compound & symmetry & case & method & result \\
\hline
InBSb2 & R3m & - & r2SCAN+D3(BJ) & near-Fermi-level density of states (DOS, window half-width ≈ 0.2 eV) 0.170 states/eV per atom; mean Fermi velocity ⟨v_F⟩ 4.295 10⁵ m/s \\
K2AgSbBr6 & Fm-3m & at 4 GPa & SevenNet-l3i5 (machine-learned potential) & atomic volume 31 Å³ per atom \\